LaSn (space group Cmcm); DFT-r2SCAN; r2SCAN electron-phonon resistivity at room temperature in the lowest-resistivity direction 31.82 micro-ohm cm